First-principles data

CsBiBrF3 (C2/m)
functional: DFT-r2SCAN
theoretical minimum direct band gap with spin-orbit coupling: 3.75 eV

rubidium potassium silver antimonide (Rb3KAg2Sb2) (Pm)
functional: r2SCAN+rVV10
theoretical minimum direct band gap with spin-orbit coupling: 1.48 eV

strontium palladium tungsten oxide (SrPdWO6) (P312)
functional: DFT-r2SCAN
theoretical minimum direct band gap with spin-orbit coupling: 1.95 eV

mercury tin fluoride (Hg2SnF8) (C2/m)
functional: DFT-r2SCAN
theoretical minimum direct band gap with spin-orbit coupling: 2.34 eV

strontium magnesium tin sulfide (Sr2MgSnS5) (Cmc21)
functional: DFT-r2SCAN
theoretical minimum direct band gap with spin-orbit coupling: 0.99 eV

rubidium sodium lithium iodide (RbNa2LiI4) (Cmcm)
functional: r2SCAN+rVV10
theoretical minimum direct band gap with spin-orbit coupling: 4.14 eV

Ca4Te3S (P2/c)
functional: r2SCAN+rVV10
theoretical minimum direct band gap with spin-orbit coupling: 1.61 eV

strontium yttrium gold selenide (SrYAuSe3) (P21/m)
functional: r2SCAN+rVV10
theoretical minimum direct band gap with spin-orbit coupling: 0.36 eV

potassium lutetium telluride (KLuTe2) (P63/mmc)
functional: r2SCAN+rVV10
theoretical minimum direct band gap with spin-orbit coupling: 2.25 eV

SnP4O11 (Cmce)
functional: DFT-r2SCAN
theoretical minimum direct band gap with spin-orbit coupling: 4.99 eV

rubidium calcium bismuth chloride (RbCaBiCl6) (P-31c)
functional: r2SCAN+rVV10
theoretical minimum direct band gap with spin-orbit coupling: 3.46 eV

hafnium nickel indium antimonide (Hf2Ni2InSb) (Pm)
functional: DFT-r2SCAN
theoretical minimum direct band gap with spin-orbit coupling: 0.29 eV

RbAgThTe3 (Cmcm)
functional: r2SCAN+rVV10
theoretical minimum direct band gap with spin-orbit coupling: 1.56 eV

Rb4SnSiSe6 (P1)
functional: r2SCAN+rVV10
theoretical minimum direct band gap with spin-orbit coupling: 2.18 eV

C16H10F4I2N6O2 (P-1)
functional: r2SCAN+rVV10
theoretical minimum direct band gap with spin-orbit coupling: 2.72 eV

rubidium sodium copper iodide (RbNaCu2I4) (I222)
functional: r2SCAN+rVV10
theoretical minimum direct band gap with spin-orbit coupling: 2.92 eV